DFT results

- Cu2ZnSnS4 [I-4], Ru substituting for Zn, 1 in 5: r2SCAN net μ_spin per cell 2 μB, largest single-site spin moment (m_max) 1.191 μB
- stannite Cu2CdSnS4 [I-42m], Pd substituting for Cu, 1 in 8: HSE06 (remark: doubtful) net μ_spin per cell 1 μB, largest single-site spin moment (m_max) 0.468 μB
- BaTiF5 [C2/c], neutral V_F center (site 2 of 3), supercell size: 42 atoms: r2SCAN net μ_spin per cell 7 μB, largest single-site spin moment (m_max) 1.224 μB
- Gd2ZnO4 [C2/m], Ag_Zn center, 1 out of 4: SOGGA11 net μ_spin per cell 57 μB, largest single-site spin moment (m_max) 6.789 μB
- Cu2HgGeS2Se2 [C2], Cl substituting for Se, 1 in 8: LDA (remark: doubtful: the moment doesn't fit the electron count, so bands are partly filled on this k-mesh) net μ_spin per cell 0.744 μB, largest single-site spin moment (m_max) 0.200 μB
- trirutile-type NiTa2O6, Re_Ni center, 1 out of 4: rMS-RPBEl net μ_spin per cell 7 μB, largest single-site spin moment (m_max) 1.632 μB
- Ba2NbN3 [C2/c], neutral V_N center (site 2 of 4), supercell size: 24 atoms: r2SCAN+D3(BJ)-ATM (remark: doubtful: the moment doesn't fit the electron count, so bands are partly filled on this k-mesh) net μ_spin per cell 0.503 μB, largest single-site spin moment (m_max) 0.045 μB
- TiI2O7 [Cmc21], neutral I_i center, supercell size: 40 atoms: r2SCAN+rVV10 (remark: doubtful) net μ_spin per cell 0.333 μB, largest single-site spin moment (m_max) 0.072 μB
- RaMnTeO6 [P312], neutral Mn_i center, supercell size: 27 atoms: PBEsol net μ_spin per cell 15.93 μB, largest single-site spin moment (m_max) 4.095 μB
- TlInBr3 [R3], Pb substituting for In (site 2 of 2), 1 in 6: PBEsol (remark: doubtful: the moment doesn't fit the electron count, so bands are partly filled on this k-mesh) net μ_spin per cell 0.556 μB, largest single-site spin moment (m_max) 0.108 μB
- YScN2 [C2], neutral V_Sc center (site 3 of 3), supercell size: 36 atoms: LDA (remark: doubtful: the moment doesn't fit the electron count, so bands are partly filled on this k-mesh) net μ_spin per cell 1.607 μB, largest single-site spin moment (m_max) 0.295 μB
- CaLa2ZrO6 [R3], Hf_La center (site 2 of 2), 1 out of 6: r2SCAN+SOC net μ_spin per cell 0.961 μB, largest single-site spin moment (m_max) 0.351 μB, magnitude of the largest atomic orbital magnetic moment 0.002 μB
- Ag2CuVTe4 [P-42m], Co_Cu center, 1 out of 4: PBEsol net μ_spin per cell 2 μB, largest single-site spin moment (m_max) 1.390 μB
- Cd5Zn5S8Se2 [Cm], neutral Zn vacancy (site 4 of 5), 40-atom cell: r2SCAN (remark: doubtful: the moment doesn't fit the electron count, so bands are partly filled on this k-mesh) net μ_spin per cell 1.218 μB, largest single-site spin moment (m_max) 0.226 μB
- BaLaNO [Pca21], neutral V_La center, supercell size: 32 atoms: r2SCAN net μ_spin per cell 3 μB, largest single-site spin moment (m_max) 0.643 μB
- AlN [Fm-3m], Pd_Al center, 1 out of 27: r2SCAN net μ_spin per cell 1 μB, largest single-site spin moment (m_max) 0.574 μB
- La2HfO5 [Cmcm], neutral V_Hf center, supercell size: 48 atoms: PBEsol net μ_spin per cell 4 μB, largest single-site spin moment (m_max) 0.701 μB
- NaBiF6 [R-3], neutral F_i center, supercell size: 32 atoms: LDA net μ_spin per cell 1 μB, largest single-site spin moment (m_max) 0.521 μB
- YMn2O6 [P-31m], Cd_Mn center, 1 out of 6: HSE06 net μ_spin per cell 10 μB, largest single-site spin moment (m_max) 2.672 μB
- CdCN2 [R-3m], Ti substituting for Cd, 1 in 16: r2SCAN+rVV10 net μ_spin per cell 2 μB, largest single-site spin moment (m_max) 1.302 μB
- In6P3AsSb2 [Pm], neutral As_In center (site 4 of 6), supercell size: 24 atoms: PBEsol net μ_spin per cell 0.064 μB, largest single-site spin moment (m_max) 0.008 μB
- Ba2LaRuO6 [R-3], Br substituting for O, 1 in 18: r2SCAN (remark: not the ground state) net μ_spin per cell 8 μB, largest single-site spin moment (m_max) 1.739 μB
- HfSnS2Se2 [P-3m1], Bi_Sn center, 1 out of 4: r2SCAN+rVV10 (remark: doubtful) net μ_spin per cell 0.256 μB, largest single-site spin moment (m_max) 0.026 μB
- alpha-PbO2, In_Pb center, 1 out of 8: SCAN+rVV10 net μ_spin per cell 1.035 μB, largest single-site spin moment (m_max) 0.422 μB
- Sn3F8 [P21/c], As_Sn center (6-fold site), 1 out of 12: LDA net μ_spin per cell 0.998 μB
- Cr2TiO4 [C2/c], Ga_Ti center, 1 out of 4: PBEsol (remark: doubtful: it relaxed to a cell whose proportions differ from the given one's by over 8%) net μ_spin per cell 0.001 μB, largest single-site spin moment (m_max) 2.878 μB
- NaSr2InBr6 [R3], neutral Br vacancy (site 2 of 2), 30-atom cell: LDA net μ_spin per cell 1 μB, largest single-site spin moment (m_max) 0.108 μB
- R-phase BiFeO3, Sc_Fe center, 1 out of 8: PBEsol net μ_spin per cell 5 μB, largest single-site spin moment (m_max) 3.619 μB
- SrH4N2 [Fddd], Sc substituting for Sr, 1 in 4: r2SCAN (remark: doubtful) net μ_spin per cell 0.333 μB, largest single-site spin moment (m_max) 0.011 μB
- ScGaO3 [C2/c], H substituting for O (next to 1 Ga and 2 Sc), 1 in 24: r2SCAN net μ_spin per cell 1 μB, largest single-site spin moment (m_max) 0.136 μB
- Na3GaI4 [I4/mmm], Sn_Ga center, 1 out of 4: r2SCAN+rVV10 (remark: doubtful) net μ_spin per cell 0.333 μB, largest single-site spin moment (m_max) 0.156 μB
- BaCu2O2 [I41/amd], Co_Cu center, 1 out of 12: r2SCAN net μ_spin per cell 2 μB, largest single-site spin moment (m_max) 1.805 μB